First-principles data

[r2SCAN] ordered Ga0.5Al0.5N (P4/mmm, no. 123), biaxial ε∥ = -2%, (100) plane: lattice constant c = 4.057 Å, density = 6.045 g/cm³, mean distance to the nearest neighbour = 2.028 Å, shortest distance from N to its first shell of neighbours = 2.028 Å, longest distance from N to its first shell of neighbours = 2.055 Å, strain normal to the (100) plane = 0.782 %
[LDA] TaCu3S3Te (R3m, no. 160): lowest optical phonon at the zone centre (negative if imaginary) = 83.01 cm⁻¹
[r2SCAN] MoZnN2 (P6_3/mmc, no. 194): volume = 9.8 Å³/atom
[PET-OMAD-S (machine-learned potential)] magnesium boronitride (P4/mmm, no. 123), under an applied pressure of 10 GPa (remark: without LO-TO splitting): highest zone-center phonon = 1794 cm-1